First-principles data

| Crystal | Space group | Method | Result |
|---|---|---|---|
| BaPt2Zn2 | I4/mmm, no. 139 | r²SCAN | unscreened Drude plasma energy 4.36 eV; smallest principal Drude plasma energy ħω_p 4.12 eV; lowest plasmon energy 10.90 eV; localized surface plasmon resonance quality factor −ε1/ε2 at 633 nm 0.04; fraction of incident sunlight absorbed by an opaque specimen 45 %; luminous transmittance of a 10 nm thick film 32 % |
| YCo3C | Pm-3m, no. 221 | r²SCAN | unscreened Drude plasma energy 2.92 eV; lowest plasmon energy 14.94 eV; fraction of incident sunlight absorbed by an opaque specimen 53 %; luminous transmittance of a 10 nm thick film 24 %; mean imaginary dielectric constant ε₂ due to interband transitions at wavelengths of 800 to 2500 nm 16 |